First-principles data

When Cd substituting for Al in Al2Ga3In3N8 (space group #21) (1 in every 4 substituted) is calculated with HSE, the calculated largest gap near EF is 1.793 eV and the calculated highest occupied to lowest unoccupied eigenvalue gap is 0.000 eV.